Calculations on PbZn6Pd7F42 (R-3) with r2SCAN0 (remark: the magnetic order is undecided) yield a net magnetic moment μ of 0.0 μ_B/atom.
With DFT (r2SCAN), we obtain for K2Ti4O9 (P-3c1) a net magnetic moment μ of 0.0 μ_B/atom.
Calculations on Cd3AsI2Br (Pm) with r2SCAN+rVV10 yield a net magnetic moment μ of 0.0 μ_B/atom.
Calculations on Pt4Sn (P4/m) with DFT (r2SCAN) yield a net magnetic moment μ of 0.0 μ_B/atom.
With hybrid DFT (HSE06), we obtain for Tm2(CN2)3 (R-3c) (remark: 4f moments left out) a net magnetic moment μ of 0.0 μ_B/atom.
Calculations on NiAs-type MgPo with r2SCAN+rVV10 yield a net magnetic moment μ of 0.0 μ_B/atom.
With DFT (r2SCAN), we obtain for In5Zr8N11 (R-3m) a net magnetic moment μ of 0.0 μ_B/atom.
With r2SCANh, we obtain for chalcopyrite BeGeP2 a net magnetic moment μ of 0.0 μ_B/atom.